First-principles data

a cubic ScSb(100)/tetragonal BaMoO4(001) stack, coincidence cell 2 was studied in r²SCAN+rVV10 (remark: this method failed a lab check: work of separation), where its W_sep equals 0.671 J/m2.